Simulation summary

| compound | system | method | remark | ZPVE contribution to the reactant-complex energy (w.r.t. the infinitely separated molecule and glass) [eV] |
|---|---|---|---|---|
| Ta2O5 (amorphous) | reaction Ta-O + HCl → Ta-Cl + H-O of one molecule with one Ta-O bond, at one 1.89 Å bond picked for a low transition state, with the attacked Ta bonded to 5 O, and the leaving O to 2 Ta at an angle of 160° to the bond | r2SCAN+rVV10 | a learned potential made the glass | 0.07 |
| LaAlO3 (amorphous) | reaction Al-O + H2O → Al-OH + H-O of one molecule with one Al-O bond, at one 1.73 Å bond picked as typical, with the attacked Al bonded to 4 O, and the leaving O to 2 Al and 2 La at angles of 84°, 118° and 131° to the bond | r2SCAN+rVV10 | a learned potential made the glass; other bonds change too | 0.10 |